Relaxed structures from a DFT study of these cases:
- an O vacancy with added N near the interface of monoclinic HfO2(001) on amorphous SiO2
- an O vacancy near the interface of monoclinic HfO2(001) on amorphous SiO2

They can include metastable forms and reference structures, such as a clean host or a free molecule. Learned potentials proposed many of the starting structures, and made any amorphous part.

A periodic cell (Hf50NO177Si39, charge -1), relaxed in HSE06:
267
Lattice="11.4649 0 0 0.1224 11.5557 0 0 0 26.6217" pbc="T T T"
O 10.499 1.817 0.114
O 0.523 4.071 0.061
O 2.872 8.634 0.093
O 7.938 8.822 0.108
O 3.452 11.315 0.087
O 1.171 6.725 0.211
O 6.169 4.146 0.317
O 2.778 2.29 0.515
O 9.631 5.289 0.521
O 0.584 9.299 0.516
O 7.451 0.245 0.629
Hf 5.681 11.397 0.707
O 5.447 7.013 0.759
Hf 3.54 6.776 0.967
Hf 9.995 9.005 0.986
Hf 0.783 2.222 1.235
Hf 7.764 4.474 1.267
Hf 9.118 0.779 1.421
Hf 4.736 3.188 1.407
Hf 0.128 5.577 1.598
Hf 2.406 10.092 1.557
Hf 6.821 7.972 1.687
O 1.195 0.306 1.777
O 8.317 2.673 1.822
O 3.623 4.894 1.761
O 5.863 9.716 1.89
O 10.626 7.341 2.007
O 5.475 1.438 2.366
O 10.127 10.678 2.4
O 0.91 3.766 2.549
O 7.745 6.155 2.47
O 3.286 8.348 2.564
O 10.823 1.734 2.744
O 8.617 8.654 2.721
O 6.305 4.004 2.835
O 1.685 6.259 2.817
O 3.87 10.957 2.76
O 3.551 2.847 3.23
O 10.325 5.105 3.228
O 8.146 0.548 3.291
O 1.254 9.73 3.27
O 5.886 7.567 3.492
Hf 7.149 2.283 3.712
Hf 2.625 4.608 3.709
Hf 9.492 6.96 3.726
Hf 4.839 9.339 3.748
Hf 0.34 11.548 3.664
Hf 3.974 1.041 4.039
Hf 1.771 7.921 4.141
Hf 8.667 10.287 4.113
Hf 10.863 3.343 4.173
Hf 6.318 5.676 4.197
O 1.94 0.782 4.403
O 8.861 3.031 4.511
O 4.324 5.379 4.483
O 6.657 10.014 4.456
O 11.228 7.542 4.565
O 5.865 1.305 5.039
O 10.551 10.548 5.044
O 1.315 3.63 5.104
O 8.221 5.925 5.123
O 3.647 8.242 5.154
O 11.162 1.461 5.336
O 4.375 10.717 5.321
O 6.612 3.765 5.394
O 2.073 6.068 5.412
O 8.96 8.378 5.372
O 3.599 2.028 5.902
O 1.362 8.957 5.911
O 8.285 11.29 5.921
O 10.506 4.375 5.958
O 5.958 6.585 6.055
Hf 1.6 1.725 6.296
Hf 6.28 10.949 6.3
Hf 8.484 4.05 6.361
Hf 3.93 6.346 6.393
Hf 10.856 8.606 6.353
Hf 9.906 0.411 6.72
Hf 3.11 9.644 6.745
Hf 5.316 2.727 6.751
Hf 0.785 5.053 6.804
Hf 7.694 7.35 6.823
O 2.125 11.428 7.027
O 8.98 2.231 7.129
O 4.374 4.519 7.139
O 6.733 9.129 7.108
O 11.333 6.844 7.239
O 10.882 10.267 7.64
O 6.226 1.021 7.666
O 1.654 3.334 7.713
O 8.583 5.641 7.773
O 3.994 7.95 7.76
O 0.105 1.277 7.949
O 4.773 10.512 7.873
O 7.029 3.612 7.996
O 2.459 5.892 8.039
O 9.375 8.175 8.029
O 8.838 0.078 8.513
O 4.297 2.414 8.546
O 2.007 9.291 8.496
O 11.162 4.693 8.619
O 6.68 7.022 8.686
Hf 7.913 1.866 8.909
Hf 1.093 11.098 8.879
Hf 3.344 4.173 8.983
Hf 5.651 8.825 8.977
Hf 10.241 6.501 9.077
Hf 4.723 0.502 9.331
Hf 0.161 2.878 9.381
Hf 7.103 5.205 9.448
Hf 9.38 9.825 9.365
Hf 2.503 7.545 9.461
O 2.69 0.279 9.65
O 7.438 9.476 9.723
O 9.641 2.434 9.871
O 5.104 4.866 9.864
O 0.537 7.077 9.929
O 11.27 10.115 10.208
O 6.62 0.866 10.259
O 2.017 3.167 10.309
O 8.975 5.373 10.403
O 4.423 7.65 10.362
O 7.349 3.296 10.54
N 5.146 10.225 10.494
O 0.455 0.982 10.553
O 2.832 5.571 10.643
O 9.71 7.901 10.732
O 4.317 1.627 11.072
O 2.119 8.823 11.092
O 8.969 10.949 11.121
O 11.254 3.859 11.26
Hf 2.323 1.208 11.518
O 6.724 6.107 11.511
Hf 9.218 3.617 11.592
Hf 4.71 5.926 11.621
Hf 7.022 10.439 11.581
Hf 0.134 8.249 11.703
Hf 6.125 2.199 11.789
Hf 10.744 11.517 11.83
Hf 3.879 9.498 11.891
Hf 1.558 4.583 12.033
Hf 8.413 7.034 12.376
O 7.532 8.748 12.383
O 3.009 11.156 12.365
O 5.011 3.854 12.501
O 1.468 6.872 12.58
O 11.018 9.825 12.716
O 9.621 1.635 12.798
O 7.182 0.662 12.883
O 2.539 2.883 12.852
O 7.608 3.064 13.048
O 4.033 7.676 12.971
O 9.351 4.928 13.094
O 5.451 10.475 13.141
O 0.661 0.658 13.17
O 10.484 7.062 13.182
O 3.28 5.375 13.28
Si 3.996 3.102 13.542
O 4.78 1.598 13.61
Si 8.231 1.69 13.639
Si 2.736 6.88 13.575
O 0.475 4.774 13.659
Si 10.587 5.574 13.932
Si 5.022 0.052 14.246
O 1.595 9.834 14.281
O 8.067 6.904 14.369
Si 0.802 11.281 14.473
O 3.89 3.503 15.062
O 2.33 7.418 15.054
O 10.765 10.997 15.074
O 3.899 11.095 15.097
O 8.187 1.671 15.268
O 6.117 0.249 15.41
O 10.41 5.365 15.538
Si 1.621 8.796 15.531
O 8.964 9.072 15.584
O 1.471 0.401 15.743
Si 8.217 7.629 15.775
O 11.542 8.624 15.96
Si 10.354 9.741 16.016
Si 6.884 1.386 16.235
Si 2.869 11.131 16.314
O 6.763 7.841 16.428
O 6 2.743 16.454
Si 4.602 3.578 16.489
O 2.449 9.595 16.686
O 4.763 5.155 16.785
O 9.004 6.845 16.99
Si 10.242 5.817 17.071
O 3.53 2.965 17.522
O 10.241 10.285 17.52
O 3.37 0.316 17.596
O 0.127 6.546 17.585
O 7.207 0.777 17.7
O 4.565 7.706 17.664
Si 6.077 8.309 17.79
Si 4.185 6.148 17.928
O 6.319 9.894 17.886
O 2.605 5.994 18.122
O 10.015 4.645 18.216
Si 3.065 1.697 18.383
O 1.493 1.742 18.718
Si 7.033 11.084 18.714
Si 1.185 6.354 18.777
Si 10.064 10.577 19.077
O 6.638 7.687 19.194
O 4.949 5.661 19.265
O 10.744 0.369 19.44
O 8.468 10.693 19.377
O 1.312 7.701 19.64
O 3.968 1.732 19.706
Si 10.701 4.364 19.688
O 0.647 5.161 19.725
Si 0.378 1.465 19.86
O 10.742 9.387 19.948
O 5.951 11.395 19.871
O 11 2.822 20.023
Si 6.12 6.427 20.058
O 7.355 5.439 20.319
Si 0.722 8.906 20.508
O 1.82 10.108 20.461
Si 4.816 0.786 20.689
O 9.775 4.865 20.919
O 1.179 0.983 21.206
O 5.827 1.714 21.524
Si 8.31 5.012 21.548
O 5.448 6.82 21.488
Si 2.197 11.223 21.588
O 3.8 11.535 21.552
O 5.217 4.194 21.998
O 7.74 3.593 22.15
O 0.553 8.464 22.06
Si 6.241 2.999 22.384
Si 5.024 5.698 22.576
O 8.278 6.197 22.674
O 1.718 10.593 23.023
O 3.533 5.822 23.117
Si 0.746 9.321 23.416
O 6.059 2.471 23.911
O 5.999 5.838 23.855
O 10.774 9.806 23.945
Si 7.391 6.612 23.984
O 10.132 0.686 24.34
O 7.108 8.171 24.252
O 11.23 2.969 24.428
O 1.707 4.651 24.37
O 8.28 10.399 24.498
O 3.532 1.43 24.594
Si 3.211 5.164 24.573
O 1.331 8.399 24.602
O 10.714 5.486 24.761
Si 9.806 10.751 24.807
Si 4.808 2.426 24.914
O 4.146 3.886 24.931
Si 0.329 4.341 25.077
Si 11.094 1.595 25.219
O 8.155 6.026 25.286
Si 7.271 9.409 25.305
O 1.132 1.06 25.669
O 3.436 6.209 25.72
O 5.944 10.197 25.724
Si 9.688 6.205 25.777
Si 2.766 1.088 25.986
O 10.145 7.709 26.009
Si 1.374 8.205 26.202
O 5.21 1.825 26.38
O 9.972 10.744 26.42

A periodic cell (Hf50NO177Si39, charge +5), relaxed in HSE06:
267
Lattice="11.4649 0 0 0.1224 11.5557 0 0 0 26.6217" pbc="T T T"
O 0.544 4.091 0.026
O 10.506 1.842 0.068
O 2.926 8.651 0.079
O 7.969 8.854 0.08
O 3.462 11.326 0.115
O 1.257 6.748 0.232
O 6.113 4.148 0.284
O 2.792 2.301 0.485
O 9.656 5.304 0.54
O 0.63 9.312 0.48
Hf 5.716 11.385 0.53
O 7.469 0.28 0.57
O 5.537 7.004 0.711
Hf 3.621 6.782 0.814
Hf 10.03 9.026 0.904
Hf 0.793 2.255 1.165
Hf 7.729 4.533 1.18
Hf 9.138 0.81 1.328
Hf 4.683 3.189 1.315
Hf 0.141 5.606 1.533
Hf 2.412 10.096 1.531
Hf 6.835 8.054 1.629
O 1.218 0.332 1.798
O 8.296 2.726 1.788
O 3.6 4.945 1.756
O 5.811 9.766 1.868
O 10.669 7.392 2.026
O 5.457 1.501 2.369
O 10.133 10.726 2.384
O 0.9 3.804 2.516
O 7.754 6.206 2.451
O 3.274 8.364 2.593
O 10.83 1.773 2.718
O 8.623 8.698 2.705
O 6.305 4.073 2.801
O 1.61 6.279 2.905
O 3.807 10.959 2.872
O 8.124 0.573 3.221
O 3.468 2.847 3.163
O 10.309 5.134 3.213
O 1.209 9.729 3.258
O 5.872 7.611 3.458
Hf 0.217 0.01 3.598
Hf 7.139 2.308 3.578
Hf 2.621 4.639 3.633
Hf 9.51 6.981 3.647
Hf 4.819 9.359 3.727
Hf 3.965 1.097 3.974
Hf 8.681 10.34 4.013
Hf 10.857 3.384 4.088
Hf 6.317 5.732 4.101
Hf 1.766 7.957 4.107
O 1.936 0.75 4.485
O 8.852 3.023 4.524
O 4.312 5.412 4.499
O 6.653 10.055 4.458
O 11.231 7.549 4.641
O 5.847 1.349 5.028
O 10.52 10.575 5.043
O 1.284 3.663 5.096
O 8.203 5.953 5.108
O 3.622 8.286 5.215
O 11.144 1.498 5.331
O 6.593 3.844 5.359
O 8.956 8.409 5.385
O 2.06 6.125 5.491
O 4.39 10.715 5.473
O 3.58 2.165 5.821
O 8.262 11.411 5.845
O 10.488 4.459 5.925
O 5.954 6.691 6.019
O 1.358 9.098 5.954
Hf 1.6 1.798 6.22
Hf 6.32 11.009 6.213
Hf 8.492 4.077 6.27
Hf 3.943 6.41 6.315
Hf 10.854 8.646 6.308
Hf 9.865 0.48 6.623
Hf 5.303 2.841 6.597
Hf 7.732 7.346 6.709
Hf 0.741 5.109 6.754
Hf 3.088 9.691 6.786
O 6.754 9.176 7.126
O 8.991 2.283 7.201
O 4.369 4.62 7.173
O 2.145 0.006 7.258
O 11.37 6.961 7.39
O 6.184 1.141 7.649
O 10.829 10.346 7.637
O 1.613 3.411 7.714
O 8.593 5.696 7.755
O 0.033 1.311 7.916
O 3.954 7.986 7.878
O 7.021 3.636 7.959
O 9.293 8.231 8.097
O 2.404 5.957 8.158
O 4.797 10.539 8.185
O 4.144 2.476 8.386
O 8.674 0.037 8.481
O 11.075 4.721 8.575
O 6.639 6.994 8.644
O 1.895 9.287 8.615
Hf 5.727 8.733 8.806
Hf 0.891 11.112 8.753
Hf 7.903 1.883 8.889
Hf 3.32 4.275 8.937
Hf 4.783 0.801 9.12
Hf 10.196 6.521 9.083
Hf 0.057 2.928 9.285
Hf 7.149 5.157 9.352
Hf 9.282 9.866 9.372
Hf 2.439 7.545 9.503
O 9.607 2.307 9.925
O 5.127 4.885 9.856
O 7.149 9.618 9.936
O 2.986 11.443 9.895
O 11.156 10.251 10.164
O 1.895 3.363 10.307
O 8.948 5.318 10.343
O 0.569 6.732 10.306
O 6.351 0.799 10.381
O 0.644 1.046 10.488
O 7.255 3.24 10.523
O 4.526 8.053 10.62
O 2.973 5.742 10.756
O 9.761 7.935 10.754
O 4.073 1.867 10.865
N 3.341 10.746 10.86
O 8.984 11.023 11.147
O 11.102 3.861 11.159
O 2.071 8.752 11.282
O 6.799 6.184 11.483
Hf 9.083 3.576 11.583
Hf 4.886 5.861 11.596
Hf 2.228 1.761 11.664
Hf 1.187 4.976 11.74
Hf 10.674 0.077 11.787
Hf 7.22 10.44 11.798
Hf 11.527 8.224 11.904
Hf 5.899 2.173 11.952
O 2.988 11.167 11.959
Hf 3.81 9.005 12.236
Hf 8.45 7 12.488
O 7.738 8.809 12.578
O 4.845 4.086 12.67
O 11.029 9.936 12.67
O 9.578 1.673 12.794
O 2.396 3.332 12.836
O 1.55 6.872 12.846
O 7.154 0.646 12.922
O 5.336 10.3 12.911
O 7.48 3.03 13.045
O 0.84 0.701 13.072
O 9.265 4.929 13.069
O 4.6 1.228 13.23
O 10.504 7.017 13.208
O 4.068 7.276 13.164
O 0.363 4.748 13.495
Si 8.195 1.698 13.681
Si 3.627 3.84 13.788
Si 10.508 5.492 13.988
Si 2.686 6.741 13.976
Si 5.122 11.494 14.14
O 1.645 9.857 14.223
O 3.087 5.254 14.279
O 8.188 6.9 14.416
Si 0.906 11.361 14.451
O 3.942 10.802 14.967
O 10.873 11.112 15.022
O 4.032 3.009 15.051
O 6.07 0.255 15.278
O 8.178 1.617 15.276
O 2.406 7.584 15.28
O 8.995 9.181 15.508
O 1.694 0.532 15.571
O 10.423 5.29 15.562
Si 1.601 8.934 15.622
Si 8.33 7.705 15.814
O 11.517 8.726 15.912
Si 10.359 9.88 16.005
Si 6.87 1.287 16.258
Si 3.005 11.194 16.254
O 6.851 7.827 16.385
O 6.045 2.649 16.546
Si 4.629 3.439 16.525
O 4.726 5.045 16.595
O 2.367 9.785 16.748
O 9.206 6.97 16.966
Si 10.354 5.841 17.113
O 3.635 0.417 17.406
O 0.309 6.504 17.492
O 10.261 10.449 17.473
O 7.226 0.601 17.648
O 3.526 2.986 17.588
O 4.644 7.58 17.571
Si 4.285 6.016 17.849
Si 6.13 8.217 17.773
O 6.314 9.802 17.878
O 2.724 5.896 18.142
O 10.076 4.712 18.254
Si 3.154 1.641 18.395
O 1.584 1.474 18.669
Si 7.058 10.956 18.734
Si 1.311 6.337 18.764
O 5.178 5.47 19.071
O 6.743 7.568 19.124
Si 10.104 10.567 19.083
O 8.505 10.581 19.363
O 10.747 0.349 19.526
O 1.443 7.716 19.567
O 4.061 1.639 19.697
Si 10.804 4.358 19.706
O 0.714 5.206 19.736
O 10.836 9.325 19.814
Si 0.458 1.4 19.854
O 11.179 2.816 19.897
O 5.991 11.282 19.884
Si 6.245 6.285 19.971
O 7.496 5.356 20.32
Si 0.804 8.892 20.449
O 1.875 10.114 20.444
Si 4.89 0.699 20.713
O 9.892 4.757 20.977
O 1.256 0.981 21.218
O 5.473 6.692 21.343
O 5.929 1.615 21.522
Si 8.415 4.919 21.571
Si 2.256 11.205 21.593
O 3.861 11.496 21.588
O 5.288 4.097 21.949
O 0.584 8.457 22.003
O 7.821 3.513 22.172
Si 6.321 2.919 22.356
Si 5.071 5.613 22.472
O 8.363 6.099 22.712
O 3.575 5.737 23.012
O 1.755 10.569 23.023
Si 0.787 9.292 23.368
O 6.01 5.81 23.782
O 6.088 2.428 23.899
Si 7.417 6.536 23.957
O 10.825 9.765 23.957
O 7.182 8.109 24.223
O 10.169 0.676 24.293
O 1.717 4.705 24.34
O 11.276 2.97 24.385
Si 3.247 5.137 24.474
O 8.32 10.388 24.457
O 3.542 1.38 24.567
O 1.371 8.361 24.57
O 10.704 5.478 24.749
Si 4.814 2.395 24.849
Si 9.848 10.744 24.75
O 4.128 3.843 24.92
Si 0.346 4.352 25.023
Si 11.114 1.6 25.161
Si 7.324 9.37 25.219
O 8.127 5.98 25.333
O 3.511 6.2 25.622
O 1.138 1.073 25.697
O 5.98 10.145 25.651
Si 9.678 6.181 25.759
Si 2.776 1.081 25.956
O 10.16 7.679 26.027
Si 1.428 8.216 26.158
O 5.206 1.802 26.344
O 9.99 10.768 26.39

A periodic cell (Hf50O178Si39), relaxed in r2SCAN:
267
Lattice="11.4649 0 0 0.1224 11.5557 0 0 0 26.6217" pbc="T T T"
O 10.489 1.834 0.101
O 0.524 4.085 0.053
O 2.878 8.652 0.078
O 7.932 8.841 0.109
O 3.449 11.327 0.096
O 1.181 6.735 0.203
O 6.148 4.174 0.309
O 2.775 2.303 0.514
O 9.627 5.303 0.519
O 0.584 9.308 0.507
O 7.451 0.257 0.617
O 5.462 7.023 0.742
Hf 5.677 11.407 0.685
Hf 3.553 6.788 0.926
Hf 9.99 9.019 0.972
Hf 0.775 2.236 1.223
Hf 7.756 4.497 1.25
Hf 9.119 0.791 1.403
Hf 4.72 3.201 1.392
Hf 0.127 5.589 1.582
Hf 2.4 10.098 1.551
O 3.603 4.914 1.746
Hf 6.818 7.998 1.682
O 1.185 0.315 1.776
O 8.304 2.691 1.816
O 5.846 9.736 1.891
O 10.626 7.359 2.003
O 5.467 1.45 2.372
O 10.124 10.694 2.397
O 0.905 3.777 2.541
O 7.739 6.172 2.467
O 3.281 8.351 2.563
O 10.809 1.75 2.742
O 8.609 8.675 2.725
O 6.289 4.024 2.831
O 1.653 6.273 2.841
O 3.845 10.966 2.788
O 3.536 2.862 3.228
O 10.309 5.116 3.222
O 8.132 0.562 3.282
O 1.238 9.737 3.275
O 5.881 7.587 3.499
Hf 0.204 0.006 3.658
Hf 7.138 2.297 3.693
Hf 2.615 4.629 3.702
Hf 9.489 6.976 3.714
Hf 4.828 9.356 3.755
Hf 3.965 1.061 4.03
Hf 1.768 7.938 4.138
Hf 8.659 10.308 4.102
Hf 10.857 3.361 4.153
Hf 6.312 5.694 4.179
O 1.929 0.79 4.408
O 8.852 3.03 4.518
O 4.314 5.402 4.479
O 6.643 10.044 4.46
O 11.221 7.556 4.579
O 5.861 1.32 5.053
O 1.304 3.647 5.093
O 8.215 5.939 5.12
O 10.539 10.56 5.053
O 3.642 8.258 5.165
O 11.144 1.48 5.346
O 6.597 3.789 5.393
O 2.065 6.09 5.439
O 8.943 8.4 5.376
O 4.364 10.732 5.363
O 3.586 2.052 5.894
O 10.493 4.404 5.95
O 1.359 8.987 5.932
O 8.265 11.323 5.923
O 5.951 6.593 6.063
Hf 1.588 1.738 6.288
Hf 6.268 10.98 6.306
Hf 8.477 4.05 6.352
Hf 3.927 6.362 6.398
Hf 10.845 8.627 6.352
Hf 9.884 0.433 6.722
Hf 5.305 2.753 6.723
Hf 0.768 5.066 6.788
Hf 7.695 7.357 6.792
Hf 3.104 9.659 6.758
O 4.34 4.527 7.134
O 6.701 9.138 7.086
O 2.134 11.452 7.058
O 8.97 2.254 7.171
O 11.348 6.879 7.265
O 6.2 1.048 7.712
O 1.636 3.354 7.696
O 10.866 10.288 7.659
O 8.575 5.653 7.77
O 3.995 7.965 7.778
O 0.083 1.285 7.957
O 7.008 3.618 8
O 9.35 8.188 8.027
O 4.77 10.546 7.96
O 2.448 5.909 8.095
O 8.792 0.095 8.51
O 4.246 2.425 8.509
O 1.997 9.301 8.54
O 11.118 4.699 8.595
O 6.677 7.064 8.687
Hf 7.86 1.868 8.949
Hf 5.7 8.859 8.945
Hf 1.09 11.133 8.903
Hf 3.309 4.192 8.996
Hf 10.236 6.518 9.079
Hf 4.687 0.619 9.343
Hf 0.09 2.887 9.347
Hf 9.4 9.85 9.348
Hf 7.151 5.21 9.41
Hf 2.489 7.571 9.47
O 2.69 0.284 9.695
O 7.401 9.598 9.699
O 5.105 4.925 9.805
O 9.583 2.4 9.899
O 0.562 7.005 9.99
O 11.302 10.109 10.223
O 1.912 3.234 10.276
O 6.521 0.923 10.419
O 8.986 5.409 10.413
O 4.455 7.789 10.384
O 0.441 1.004 10.57
O 7.299 3.373 10.568
O 5.139 10.264 10.557
O 2.876 5.593 10.739
O 9.735 7.939 10.704
O 4.172 1.862 10.99
O 9.015 10.977 11.069
O 11.138 3.892 11.207
O 2.136 8.784 11.176
O 6.759 6.12 11.449
Hf 4.794 6.05 11.496
Hf 2.288 1.274 11.571
Hf 9.122 3.519 11.642
Hf 0.139 8.239 11.731
Hf 7.115 10.468 11.67
Hf 5.89 2.379 11.873
Hf 1.349 4.654 11.933
Hf 10.758 11.514 11.864
Hf 3.905 9.475 11.963
Hf 8.466 6.998 12.31
O 7.559 8.696 12.262
O 3.105 11.182 12.291
O 4.901 4.124 12.596
O 1.465 6.805 12.651
O 11.011 9.803 12.741
O 9.707 1.666 12.821
O 2.471 3.075 12.804
O 7.566 2.768 13.024
O 3.997 7.528 12.986
O 0.765 0.694 13.143
O 9.215 4.872 13.123
O 10.492 6.963 13.097
O 7.619 0.133 13.203
O 5.514 10.232 13.186
O 5.185 1.293 13.374
Si 3.659 3.816 13.631
O 0.35 4.662 13.62
Si 8.318 1.478 13.71
Si 2.68 6.871 13.703
O 3.065 5.305 13.844
Si 10.494 5.501 13.934
Si 5.342 11.477 14.241
O 8.16 6.975 14.319
O 1.636 9.906 14.287
Si 0.901 11.385 14.499
O 4.006 3.128 15.003
O 3.986 11.095 15.026
O 2.306 7.514 15.127
O 10.843 11.137 15.056
O 8.251 1.653 15.34
O 6.196 0.13 15.516
O 10.38 5.369 15.543
O 9.005 9.199 15.487
Si 1.633 8.913 15.584
O 1.608 0.501 15.732
Si 8.294 7.739 15.713
O 11.554 8.771 16.01
Si 10.361 9.889 15.996
Si 6.948 1.318 16.293
O 6.825 7.896 16.348
Si 3.011 11.199 16.284
O 6.047 2.674 16.517
Si 4.637 3.47 16.456
O 4.707 5.089 16.577
O 2.511 9.694 16.704
O 9.114 7.009 16.946
Si 10.285 5.904 17.066
O 3.542 2.99 17.535
O 0.228 6.572 17.514
O 10.174 10.448 17.485
O 3.543 0.365 17.558
O 4.631 7.636 17.563
Si 6.128 8.278 17.737
O 7.265 0.744 17.776
Si 4.247 6.072 17.802
O 6.34 9.86 17.91
O 2.677 5.963 18.099
O 10.023 4.767 18.235
Si 3.134 1.693 18.396
O 1.554 1.644 18.707
Si 1.264 6.385 18.737
Si 7.053 11.038 18.762
O 5.095 5.522 19.068
O 6.701 7.605 19.113
Si 10.07 10.604 19.078
O 8.483 10.637 19.442
O 10.743 0.388 19.496
O 1.418 7.746 19.583
O 4.028 1.747 19.725
Si 10.746 4.419 19.68
O 0.685 5.231 19.711
O 10.81 9.373 19.837
Si 0.414 1.475 19.853
O 11.078 2.866 19.932
O 5.948 11.339 19.903
Si 6.172 6.332 19.956
O 7.417 5.385 20.305
O 1.851 10.164 20.448
Si 0.782 8.934 20.454
Si 4.854 0.778 20.714
O 9.838 4.854 20.952
O 1.199 1.033 21.226
O 5.41 6.731 21.344
O 5.905 1.676 21.539
O 3.694 0.015 21.591
Si 8.36 5.003 21.559
Si 2.211 11.264 21.6
O 5.232 4.142 21.969
O 0.577 8.492 22.01
O 7.78 3.597 22.187
Si 6.283 2.98 22.39
Si 5.025 5.663 22.498
O 8.308 6.213 22.663
O 1.715 10.616 23.026
O 3.541 5.795 23.067
Si 0.748 9.329 23.387
O 5.999 5.852 23.777
O 6.08 2.474 23.925
O 10.767 9.797 23.925
Si 7.392 6.614 23.959
O 7.106 8.173 24.246
O 10.136 0.69 24.322
O 11.238 2.981 24.415
O 1.711 4.677 24.366
Si 3.225 5.176 24.541
O 8.277 10.411 24.495
O 3.537 1.436 24.593
O 1.327 8.399 24.58
O 10.708 5.499 24.752
Si 9.81 10.754 24.791
Si 4.816 2.435 24.909
O 4.151 3.897 24.932
Si 0.331 4.357 25.063
Si 11.092 1.605 25.202
O 8.135 6.022 25.279
Si 7.268 9.415 25.292
O 1.127 1.064 25.668
O 3.46 6.241 25.677
O 5.936 10.202 25.716
Si 9.673 6.213 25.764
Si 2.76 1.096 25.98
O 10.131 7.721 26
Si 1.378 8.218 26.182
O 5.216 1.837 26.384
O 9.977 10.756 26.41
